Task: estimate the r²SCAN result for a neutral palladium-on-zinc antisite in tetragonal Pd2AuZn (space group P4/mmm) (32-atom supercell).
Answer: density of states within about 0.4 eV of the Fermi level 0.302 states/eV per atom